monoclinic BaAu2SiTe3Se (space group Cm) by rev-vdW-DF2 => enthalpy of formation -0.50 eV per atom
trigonal Ca2VI6 (space group P-31m) by r2SCAN+D3(BJ) => enthalpy of formation -1.75 eV per atom